First-principles data

At the r2SCAN+rVV10 level, Nb2CAs MAX phase (P63/mmc) shows an average DOS within approximately ±0.4 eV of the Fermi level of 0.337 states/eV per atom.